First-principles data

## C14H22CuN4 (No. 2)
r2SCAN+D3(BJ) results
lowest optical phonon frequency at Γ (imaginary shown as negative): -39.47 cm^-1

## BaBe2MgB2O6F2 (P-3)
PET-OMat-S (machine-learned potential) results
lowest optical phonon frequency at Γ (imaginary shown as negative): 96.93 cm^-1

## Ni2Au (P-3m1)
GGA-PBEsol results
lowest optical phonon frequency at Γ (imaginary shown as negative): 84.05 cm^-1

## Ti2Fe2Ir4CoNi3Ga4 (No. 42)
PET-OMat-S (machine-learned potential) results
lowest optical phonon frequency at Γ (imaginary shown as negative): 83.74 cm^-1

## PbCa3O4 (Pm-3m)
GGA-PBEsol results
lowest optical phonon frequency at Γ (imaginary shown as negative): 95.51 cm^-1
birefringence (n_e − n_o): 0.000

## Co5CuP (No. 123)
SevenNet-l3i5 (machine-learned potential) results
lowest optical phonon frequency at Γ (imaginary shown as negative): 127.7 cm^-1

## Sr3HfGeO7 (No. 107)
MACE-MPA-0+D3(BJ) (machine-learned potential) results
lowest optical phonon frequency at Γ (imaginary shown as negative): 68.41 cm^-1

## B2S3 (P3121)
DFT-LDA results
lowest optical phonon frequency at Γ (imaginary shown as negative): 63.55 cm^-1